Q: What does M11-L give for tetragonal Sr3La2O5Te in P4/mmm?
A: The computed band gap is 1.20 eV.

Task: estimate the DFT-PBEsol result for LaLuTa2O8 in C2.
Answer: lowest optical phonon at the zone centre (negative if imaginary) 97.26 cm⁻¹, mean electronic relative permittivity 4.793 and long-wavelength refractive index (mean over directions) 2.189

Q: What does DFT-r2SCAN give for TaV3Sn4 in Amm2?
A: The density of states within about 0.4 eV of the Fermi level is 0.745 states/eV per atom, the highest zone-centre vibration of the computed cell is 268.6 cm⁻¹ and the energy of mixing from VSn and TaSn in the I4/mmm structure is 23.06 meV/atom.

Q: What does LDA+SOC give for tetragonal Ta-Nb-Zn compound Ta3Nb2Zn in P4/mmm?
A: The density of states within about 0.2 eV of the Fermi level is 0.964 states/eV per atom.

Task: estimate the PET-MAD-S 1.6 (machine-learned potential) result for tetragonal Ca-Zn-Ga compound CaZnGa3 in I-4m2.
Answer: elastic constant C44 24.31 GPa, Poisson's ratio (Hill average) 0.278, longitudinal speed of sound in a polycrystal 4.286 km/s, transverse speed of sound in a polycrystal 2.378 km/s and elastic Debye temperature 294.8 K

Q: What does PET-OMAD-S (machine-learned potential) give for cubic ordered Al0.25In0.75N in P-43m?
A: The energy of mixing from AlN and InN in the F-43m structure is 26.46 meV/atom.

Q: What does DFT-r2SCAN give for Cs2SrH4 in I4/mmm?
A: The lowest optical phonon at the zone centre (negative if imaginary) is 42.34 cm⁻¹, the mean electronic relative permittivity is 2.913, the long-wavelength refractive index (mean over directions) is 1.707 and the birefringence (extraordinary less ordinary index) is 0.000.

Q: What does rVV10 give for orthorhombic CCl2F2 in Fdd2 (at 3 GPa) (remark: without LO-TO splitting)?
A: The highest zone-center phonon is 1027 cm-1.

Q: What does DFT-r2SCAN give for tetragonal ordered Ti1.5Hf0.5Cu in P4/mmm (using the Sc3HfCu2 cell parameters)?
A: The mean distance to the nearest neighbour is 2.856 Å and the mean distance from the Ti site to its first shell of neighbours is 3.021 Å.

Q: What does DFT-PBEsol give for monoclinic indium bismuth telluride InBiTe2 in C2/m?
A: The density is 6.509 g/cm³, the mean distance to the nearest neighbour is 2.957 Å, the lattice constant a is 18.63 Å, the lattice constant b is 4.328 Å, the lattice constant c is 7.342 Å and the β of the conventional cell is 93.66 °.

Task: estimate the SCAN0 result for orthorhombic ZrHfGe2O8 in Immm (at 5 GPa).
Answer: volume 10.5 Å³/atom

Q: What does DFT-PBEsol give for FeB2 in Pmmn?
A: The lattice constant a is 2.752 Å, the lattice constant b is 4.373 Å, the lattice constant c is 3.733 Å, the density is 5.728 g/cm³ and the mean distance to the nearest neighbour is 1.869 Å.

Q: What does OFR2 give for rhombohedral Ba-Cu-Zn compound BaCuZn2 in R-3m?
A: The density of states within about 0.2 eV of the Fermi level is 0.656 states/eV per atom and the mean Fermi velocity is 5.036 10⁵ m/s.

Task: estimate the DFT-HSE06 result for orthorhombic V-Ta-Sn compound V2TaSn in Cmcm (remark: without LO-TO splitting).
Answer: highest zone-center phonon 295 cm-1

Q: What does PET-OMat-S (machine-learned potential) give for rhombohedral potassium lithium antimonide K2LiSb in R3m?
A: The formation energy is -0.43 eV/atom.

Q: What does PET-OMat-S (machine-learned potential) give for tetragonal manganese tin nitride MnSnN2 in I-42d (remark: not the ground state)?
A: The formation energy is 0.06 eV/atom.

Task: estimate the DFT (LDA) result for orthorhombic Y-Cu-In compound YCuIn3 in Fmm2.
Answer: density of states within about 0.4 eV of the Fermi level 0.290 states/eV per atom

Q: What does DFT-PBEsol give for tetragonal La-Pd-Ga compound LaPdGa3 in I4mm?
A: The lowest optical phonon at the zone centre (negative if imaginary) is 71.34 cm⁻¹.

Q: What does HSE12 give for orthorhombic yttrium lanthanum silicide YLaSi2 in Amm2 (using the CaLaSi2 cell parameters)?
A: The density of states within about 0.2 eV of the Fermi level is 0.497 states/eV per atom and the mean Fermi velocity is 4.119 10⁵ m/s.

Task: estimate the DFT-PBEsol result for LuRu2B2 in I4/mmm.
Answer: lowest optical phonon at the zone centre (negative if imaginary) 102.9 cm⁻¹

Q: What does WC give for orthorhombic Ta-Ru-Ir-Cu compound TaRuIrCu in Pmmm?
A: The density of states within about 0.2 eV of the Fermi level is 0.907 states/eV per atom and the mean Fermi velocity is 2.779 10⁵ m/s.

Task: estimate the LDA (VWN) result for tetragonal lanthanum gold aluminum silicide LaAuAlSi2 in I4mm.
Answer: density of states within about 0.2 eV of the Fermi level 0.267 states/eV per atom

Task: estimate the OFR2 result for tetragonal Zr-Ag-Ga compound Zr2AgGa in P4/mmm.
Answer: formation energy -0.33 eV/atom

Task: estimate the DFT-PBEsol result for monoclinic Mg2HfS3O in Cm (remark: without LO-TO splitting).
Answer: highest zone-center phonon 535 cm-1